First-principles data

Calculations on the v_Si–N_Si pair in Si (net spin 1 μB at charge 0 and 0 μB at charge -1) with HISS (remark: the spin is unsure; such barriers missed their lab check, and real ones can be far lower) yield a height of the crossing point above the initial-state minimum in the configuration coordinate diagram, electron capture at q = 0 of 0.01 eV and a Marcus barrier height for electron trapping at the defect with charge 0 of 0.00 eV.